Simulation summary

1. TaW3Ag in Cm, +1% [001] uniaxial strain: DFT (r2SCAN) a-axis length 13.32 Å, cell parameter along the b axis 4.575 Å, c-axis lattice parameter 2.744 Å, mass density 16.83 g/cm^3, nearest-neighbor distance averaged over all atoms 2.733 Å, minimum first-shell distance around Ag 2.744 Å
2. ordered Na0.25Li0.75H2N in C2: DFT (PBEsol) a-axis length 7.320 Å, cell parameter along the b axis 10.43 Å, c-axis lattice parameter 4.888 Å, mass density 1.268 g/cm^3, nearest-neighbor distance averaged over all atoms 1.310 Å, lattice angle β of the conventional cell 130.8 °
3. In2GaAlO4 in P-3m1: DFT (PBE) a-axis length 2.984 Å, c-axis lattice parameter 13.14 Å, mass density 6.396 g/cm^3, nearest-neighbor distance averaged over all atoms 2.064 Å
4. TaTi3Si4 in Pmmm, +2% uniaxial strain along [001]: DFT (PBEsol) a-axis length 3.520 Å, cell parameter along the b axis 4.285 Å, c-axis lattice parameter 7.708 Å, mass density 6.240 g/cm^3, nearest-neighbor distance averaged over all atoms 2.602 Å, minimum first-shell distance around Si 2.584 Å
5. PtCuAl3 in P-3m1: DFT (PBE) a-axis length 4.241 Å, c-axis lattice parameter 10.14 Å, mass density 7.140 g/cm^3, nearest-neighbor distance averaged over all atoms 2.489 Å
6. ordered Cd0.5Zn0.5Te in R3m: DFT (PBE) a-axis length 4.522 Å, c-axis lattice parameter 22.29 Å, mass density 5.466 g/cm^3, nearest-neighbor distance averaged over all atoms 2.728 Å
7. ordered Ta0.5Nb0.5Co3 in P4/mmm, +2.4% [001] uniaxial strain: DFT (PBE) a-axis length 3.605 Å, c-axis lattice parameter 7.437 Å, mass density 10.78 g/cm^3, nearest-neighbor distance averaged over all atoms 2.549 Å, minimum first-shell distance around Nb 2.549 Å, longest Nb bond length in the first coordination shell 2.588 Å
8. Ba3LuV2O9 in P63/mmc: PBE+U a-axis length 5.866 Å, c-axis lattice parameter 14.22 Å
9. CuCdSi in Fmmm: DFT (PBEsol) a-axis length 5.039 Å, cell parameter along the b axis 8.203 Å, c-axis lattice parameter 9.151 Å, mass density 7.166 g/cm^3, nearest-neighbor distance averaged over all atoms 2.595 Å
10. β-dimolybdenum nitride: DFT (PBEsol) a-axis length 4.216 Å, c-axis lattice parameter 7.959 Å, mass density 9.669 g/cm^3, nearest-neighbor distance averaged over all atoms 2.075 Å, minimum first-shell distance around N 2.075 Å, longest N bond length in the first coordination shell 2.110 Å [observed: a = 4.204 Å (β, tetragonal), density = 9.3 g/cm³ (β, tetragonal)]
11. W2MoO9 in Cmmm, +0.8% [001] uniaxial strain: DFT (PBE) a-axis length 7.455 Å, cell parameter along the b axis 12.88 Å, c-axis lattice parameter 3.860 Å, mass density 5.443 g/cm^3, nearest-neighbor distance averaged over all atoms 1.918 Å, minimum first-shell distance around Mo 1.911 Å
12. HfNb5CN5 in P3m1, external pressure of 8 GPa: DFT (r2SCAN) a-axis length 3.125 Å, c-axis lattice parameter 15.21 Å, mass density 9.360 g/cm^3, nearest-neighbor distance averaged over all atoms 2.182 Å
13. TaNb2P3 in Cm: DFT (PBE) a-axis length 11.91 Å, cell parameter along the b axis 3.335 Å, c-axis lattice parameter 10.05 Å, mass density 7.968 g/cm^3, nearest-neighbor distance averaged over all atoms 2.539 Å, lattice angle β of the conventional cell 106.3 °
14. ordered Hf0.2Ti0.8N in I4/m: DFT (r2SCAN) a-axis length 6.806 Å, c-axis lattice parameter 4.315 Å, mass density 7.311 g/cm^3, nearest-neighbor distance averaged over all atoms 2.109 Å, minimum first-shell distance around Ti 2.097 Å, longest Ti bond length in the first coordination shell 2.183 Å
15. Li4AuCuSb2 in R3m, (0001)-plane biaxial strain: +3%: DFT (PBEsol) a-axis length 4.648 Å, c-axis lattice parameter 21.91 Å, mass density 6.463 g/cm^3, nearest-neighbor distance averaged over all atoms 2.712 Å, minimum first-shell distance around Li 2.684 Å, longest Li bond length in the first coordination shell 3.304 Å
16. Ga4AlAs5 in Cm, -1% uniaxial strain along [010]: DFT (PBE) a-axis length 13.52 Å, cell parameter along the b axis 4.040 Å, c-axis lattice parameter 9.991 Å, mass density 4.751 g/cm^3, nearest-neighbor distance averaged over all atoms 2.485 Å, minimum first-shell distance around Al 2.476 Å